Nb2CN (space group P-3m1), P-3m1 order with 8% unlike pairs / WC / near-Fermi-level density of states (DOS, window half-width ≈ 0.4 eV): 0.391 states/eV per atom
BaLaBiCl8 (space group C2), uniaxial ε_[010] = +2%, ε⊥ = 0 / PBEsol / hole eff. mass (directional harmonic avg.): 1.671 m0 / elastic strain energy: 2.301 meV atom⁻¹ / uniaxial stress (+ tensile, − compressive): 1.556 GPa
SnO (space group Cmc21) / GW (G₀W₀@PBE) / theoretical band-gap energy: 1.69 eV; vs measured: SnO (P4/nmm): band gap 0.7 eV (indirect, optical absorption)
InGaAlAs3 (space group Cm), +1% uniaxial strain along [001] / GW (G₀W₀@PBE) / theoretical band-gap energy: 1.25 eV
SnPtS2Se2 (space group Pm), -2.4% uniaxial strain along [010] / PBE+D3(BJ) / V/N: 21.3 Å^3/atom
ordered Mg0.25Cd0.5Zn0.25Te (space group Cm), under uniaxial strain of +1% in the [001] direction / PBE / theoretical minimum direct energy gap: 0.972 eV
LaAlO3 (space group P3m1) / HSE06 / theoretical band-gap energy: 3.41 eV; vs measured: LaAlO3 (perovskite, R-3c): band gap 5.6 eV
BaAgAs (space group P63/mmc), uniaxial ε_[0001] = +1.5%, ε⊥ = 0 / PBE / elastic strain energy: 1.112 meV atom⁻¹ / uniaxial stress (+ tensile, − compressive): 0.931 GPa
Zn4TeO7 (space group F-43m) / LDA / formation enthalpy: -1.53 eV/atom
ordered Al0.5In0.5BSb2 (space group P-4m2), +1% equibiaxial strain in (110) / PET-OMat-S (machine-learned potential) / elastic strain energy: 1.205 meV atom⁻¹ / average in-plane stress (tensile positive): 0.806 GPa
ErHfNi4 (space group P-3m1) / PBE / unit cell dimension a: 4.948 Å / unit-cell parameter c: 8.139 Å
HFeO2 (space group Pmn21), +1.6% biaxial strain in the (001) plane / PBEsol / theoretical band-gap energy: 0.00 eV
B2Te5 (space group I4/m) / PBEsol / V/N: 25.4 Å^3/atom
ordered Zr0.5Ti0.5O2 (space group P21/m), -1.5% equibiaxial strain in (100) / PBE / longest O–neighbour distance in the first coordination sphere: 2.189 Å / lattice strain perpendicular to the (100) planes: 0.840 %
HfHgGa (space group P-6m2) / PET-OMAD-S (machine-learned potential) / Hill shear modulus: 40.92 GPa / Hill-averaged Young's modulus: 109.9 GPa / c11: 162.8 GPa / c12: 112.0 GPa / c13: 83.62 GPa / c33: 164.7 GPa
NiSnH3 (space group Cmcm) / WC / theoretical band-gap energy: 0.00 eV